Simulation summary

## monoclinic HfO2 in P21/c, C on O's site next to La on Hf's site, charge +3, at a 3-fold site of O, C1 symmetry, local vibrational mode: the highest of 3, mainly a stretch of O-C
r²SCAN results
kinetic energy distribution (KED) fraction for the C atom in the defect: 0.61
fraction of the mode's kinetic energy on one O atom 1.30 Å from the defect C atom: 0.34
fraction of the mode's kinetic energy on one O atom 1.32 Å from the defect C atom: 0.04

## zinc-blende aluminum arsenide in F4̄3m, #216, complex of a carbon-on-arsenic substitution and an arsenic vacancy, charge 0, Cs symmetry, local vibrational mode: the 2nd highest of 11 found about its light atoms
r²SCAN results
remark: the defect has a further local mode, which wasn't calculated
kinetic energy distribution (KED) fraction for the C atom in the defect: 0.83
fractional contribution to the mode's kinetic energy from the larger contributor of 2 aluminum atoms 2.04 Å from the defect's carbon: 0.07
mode kinetic energy fraction on Al at 2.04 Å from the defect C atom (lower value of 2 such neighbors): 0.07
angle of the mode eigenvector to a ⟨110⟩ axis at the defect's carbon atom: 0 deg

## wurtzite GaN in P63mc, Be on Ga's site next to interstitial F, charge -1, Cs symmetry, local vibrational mode: the 5th highest of 7, in a phonon gap
r²SCAN results
fraction of the mode's kinetic energy on one N atom 1.81 Å from the defect Be atom: 0.28
fraction of the mode's kinetic energy on one N atom 2.07 Å from the defect F atom: 0.26
kinetic energy distribution (KED) fraction for the F atom in the defect: 0.16
kinetic energy distribution (KED) fraction for the Be atom in the defect: 0.06

## 4H-SiC in P63mc, C on Si's site next to a vacancy of Si, 4H polytype, charge -2, Cs symmetry, local vibrational mode: the 2nd highest of 4 found about its light atoms, mostly of atoms other than the defect's C, in a phonon gap
r²SCAN results
remark: the ground state's spin is unsure; further local modes may be missing
proportion of the vibrational mode's kinetic energy localised on one carbon atom 1.67 Å from the defect's carbon: 0.26
kinetic energy fraction of the mode localized on a C atom near the defect: 0.24
proportion of the vibrational mode's kinetic energy localised on one carbon atom 1.69 Å from the defect's carbon: 0.08
proportion of the vibrational mode's kinetic energy localised on one carbon atom 1.71 Å from the defect's carbon: 0.04
kinetic energy distribution (KED) fraction for the C atom in the defect: 0.03